Calculated properties

## clean In2O3(111) (bixbyite, space group Ia-3), surface In atom (bonded to 5 O, and to F of the adsorbate; 1.2 Å below the adsorbate-free surface's top heavy atom; one of 4 alike) beside reacted ClF3 (split into ClF2 (on In and O) and F (on In)), coverage 0.56 per nm²
HSE06 ΔSCF on r²SCAN+rVV10 geometries results
remark: its lab check passed, but had no case like this; its calibration, in a metal, may not carry over; other products may be lower
In 3d5/2 core ionization energy (relative to the vacuum level of the surface with no adsorbate, calibrated using one experimental peak): 449.49 eV

## bare InP(110), surface In atom (bonded to 3 P, and to Cl of the adsorbate; 0.2 Å below the adsorbate-free surface's top heavy atom) beside reacted SiH2Cl2 (split into ClH2Si (on P) and Cl (on In)), coverage 0.68 per nm²
HSE06 ΔSCF on r²SCAN+rVV10 geometries results
remark: its lab check passed, but had no case like this; its calibration, in a metal, may not carry over; other products may be lower
In 3d5/2 core ionization energy (relative to the vacuum level of the surface with no adsorbate, calibrated using one experimental peak): 449.27 eV

## AlN(0001) surface with three F atoms per four surface Al atoms, In atom (bonded to 2 C, and to F of the surface) of intact adsorbed InMe3, coverage 1.00 per nm²
r²SCAN ΔSCF on r²SCAN+rVV10 geometries results
remark: its lab check passed, but had no case like this; the slab has an unscreened polarization field; partly dissociated, with a bond stretched by over 18%; the slab's own field lowers the top's lines by roughly 0.55 eV against the substrate's; its calibration, in a metal, may not carry over; at best metastable, as a reacted form is lower; a bond of the surface opens
In 3d5/2 core ionization energy (relative to the vacuum level of the surface with no adsorbate, calibrated using one experimental peak): 452.23 eV